First-principles data

formula; space group; case; method; remark; result
Na2CaGeCl6; R3; at 0.5 GPa; TASK; -; computed min. direct gap 5.122 eV
Ti6Al2As; P-62m; -; rSCAN; doubtful: it includes the strain energy of another functional's geometry; E_form -0.5 eV per atom
CN₂Nb₄Ta₂; C2, #5; -; SevenNet-0 (machine-learned potential); -; E_form -0.8 eV per atom
B₂BaCdO₆Sr; Cm, #8; -; HISS; -; volume per atom 13 Å³/atom
Ga₃In₃SSe₅; Cm, #8; +1.5% (001) biaxial strain; r2SCAN+D3(BJ); -; "lattice constant a 17.04 Å; cell parameter along the b axis 3.904 Å; c 12.05 Å; ρ_calc 4.969 g cm⁻³; mean nearest-neighbour distance 2.493 Å; smallest first-neighbour distance of sulfur 2.356 Å"
CdHf₂Zn; P4/mmm, #123; -; MGGAC; doubtful: the average over energy may be far from the value at the Fermi level itself, and can even change the other way; average DOS within approximately ±0.2 eV of the Fermi level 0.764 states/eV per atom
Sn₂Ti₆Zn; P6̄2m, #189; -; PET-MAD-S 1.6 (machine-learned potential); doubtful: it relaxed to a cell whose proportions differ from the given one's by over 8%; lowest Γ-point phonon frequency excluding acoustic modes (imaginary reported as negative) 106.7 cm^-1
Ba₂F₂Nb₂OSe₂; I4/mmm, #139; -; GAM; -; volume per atom 20 Å³/atom
Ba₂LiO₆Ti; Fm3̄m, #225; -; SOGGA; doubtful: a missing or small moment may come from starting with too little spin, or none; E_form -2.2 eV per atom
Ti5TaAl2C4; P3m1; -; HSE12s; -; volume per atom 13 Å³/atom
AlO₆Sr₂Ti; Fm3̄m, #225; -; DFT-PBEsol; -; electrical resistivity at 300 K 30 μΩ cm
BeCaHSb; P3m1, #156; -; DFT-PBEsol; -; E_form -0.6 eV per atom
MgLaLuSiO6; R3; -; r2SCAN+D3(BJ)-ATM; -; average electron effective mass 2.71 m_0
CdHgS₄Zn₂; I4̄, #82; same cell size and shape as CdHgZn₂Se₄; DFT (LDA); -; computed energy gap 0.4 eV
HfAg2; P6/mmm; -; PET-OMat-S (machine-learned potential); -; lowest Γ-point phonon frequency excluding acoustic modes (imaginary reported as negative) 46.60 cm^-1
Ni₂P; I4/mcm, #140; external pressure of 8 GPa; DFT-HSE06; -; average DOS within approximately ±0.2 eV of the Fermi level 0.317 states/eV per atom
W2P; I4/mcm; -; DFT-HSE06; -; average DOS within approximately ±0.2 eV of the Fermi level 0.539 states/eV per atom
As₂AuCs₄Cu; C2/m, #12; +0.75% strain applied along the [100] axis; DFT-r2SCAN; doubtful; "⟨ε∞⟩ 6.311; orientationally averaged refractive index in the long-wavelength limit 2.512"
InSnZn₄Zr₆; I4/mmm, #139; -; PET-OMAD-S (machine-learned potential); -; bulk modulus K 105 GPa
Cu3TaS3Te; R3m; +1.12% shear strain between [0001] and [1-100]; DFT-HSE06; -; lowest Γ-point phonon frequency excluding acoustic modes (imaginary reported as negative) 75.11 cm^-1
GeIn₄S₃; I4/mmm, #139; uniaxial ε_[100] = +2%, ε⊥ = 0; HSE12; -; "average DOS within approximately ±0.2 eV of the Fermi level 0.216 states/eV per atom; energy difference ΔE with respect to the unstrained lattice 2.929 meV atom⁻¹; axial stress under uniaxial loading (tensile positive) 1.998 GPa"
HLiS; Ama2, #40; -; AFQMC; -; cohesive energy per atom 3.244 eV per atom
PtSe₆Sn₂; P3̄1m, #162; -; MN15-L; -; computed min. direct gap 1.393 eV
AlGa₂MgSr; I4̄m2, #119; -; HSE12; -; average DOS within approximately ±0.2 eV of the Fermi level 0.204 states/eV per atom
Hg₂O₂PbS₂Sr; P3m1, #156; -; DFT-HSE06; -; computed min. direct gap 2.103 eV
MgPt6Al; P4/mmm; -; MACE-MPA-0 (machine-learned potential); without LO-TO splitting; ω_max(Γ) 262 cm^-1
LaMo₂O₁₂Y₅; P1, #1; -; HISS; -; volume per atom 14 Å³/atom
CaHf₂Pt₂; I4/mmm, #139; -; PET-OMat-S (machine-learned potential); -; E_form -0.9 eV per atom
AgCdLaSb₂; P3m1, #156; external pressure of 1 GPa; AM05; -; computed min. direct gap 0.515 eV
HgTe₂Zn; I4̄2d, #122; external pressure of 3 GPa; DFT-HSE06; -; "lattice constant a 6.235 Å; c 12.39 Å; ρ_calc 7.184 g cm⁻³; mean nearest-neighbour distance 2.654 Å; smallest first-neighbour distance of tellurium 2.612 Å; maximum first-shell bond length around tellurium 2.783 Å"
otavite (CCdO₃); R3̄c, #167; external pressure of 4.5 GPa; PET-OMAD-S (machine-learned potential); -; "single-crystal elastic constant C44 41.45 GPa; ν (Hill average) 0.357; aggregate compressional wave velocity VP 5.733 km/s; transverse elastic wave velocity in the polycrystal 2.704 km/s; Debye temperature derived from elastic moduli 408.1 K"
Ca₂Cu; I4/mmm, #139; -; DFT-PBEsol; -; E_form 0.0 eV per atom